We ran PBEsol on HSE06 geometries on Cr incorporated on the Hf sublattice in baddeleyite-type hafnia (charge +1, spin 1/2, about C1 symmetry, nucleus: O with 1 Cr at 1.64 Å and 2 Hf at 2.40 to 2.52 Å, 1.64 Å from the atom with the most spin) and found that its isotropic ¹⁷O hyperfine constant A_iso is 5.20 MHz, its electron–nuclear dipolar coupling constant T for ¹⁷O (A∥ = A_iso + 2T) is -4.51 MHz, its ¹⁷O NQCC is 0.82 MHz and its Voronoi atomic spin population ρ is -0.087 electrons.

We ran DD-PBE0 on HSE06 geometries on Ge on Si's site next to interstitial O in alpha-quartz SiO2 (P3221) (charge -1, spin 1/2, about C1 symmetry, nucleus: O with 1 Si at 1.70 Å and 1 Ge at 1.91 Å, part of the defect and with the most spin) and found that its isotropic ¹⁷O hyperfine constant A_iso is -12.9 MHz, its electron–nuclear dipolar coupling constant T for ¹⁷O (A∥ = A_iso + 2T) is -96.0 MHz, its ¹⁷O NQCC is -8.39 MHz and its Voronoi atomic spin population ρ is 0.564 electrons.